First-principles data

[HSEsol] Ni2AgIn (space group P-6m2): density of states N(E) averaged over approximately E_F ± 0.4 eV = 0.456 states/eV per atom
[HSE12] MoPt₂Ge₃ (space group Pmc2₁, orthorhombic), Vac_{Pt}[0] (10-fold site), 24-site supercell: density of states N(E) averaged over approximately E_F ± 0.4 eV = 0.192 states/eV per atom
[GGA-PBEsol] CrIn₂Se₂S₂ (space group Imma, orthorhombic): volume = 22.9 A^3/atom
[LDA] SrCo₂PAs (space group I4mm, tetragonal) (remark: doubtful: it includes the strain energy of another functional's geometry): formation energy per atom = -0.84 eV per atom
[r²SCAN] Sr4CaCdN2Bi2 (space group P4/mmm): Hill shear modulus = 40.18 GPa, VRH Young's modulus = 96.08 GPa, elastic constant C11 = 102.4 GPa, elastic constant C12 = 17.03 GPa, elastic constant C13 = 31.27 GPa, elastic constant C33 = 112.1 GPa
[HISS] Hf₃Au₂CuAl₃(101̄0) surface (space group P6̄2m, hexagonal), slab thickness = 11.6 Å: vacuum work function = 4.11 eV
[SevenNet-l3i5 (machine-learned potential)] HfSnPtSe₆, Se_{Pt}[0] in a sheet, 36-atom cell, chemical potentials of the pure elements: defect formation enthalpy ΔH_f = 1.57 eV
[AM05] Ti₃W₄(100) surface (space group Fmm2, orthorhombic), slab thickness = 7.9 Å: vacuum work function = 3.13 eV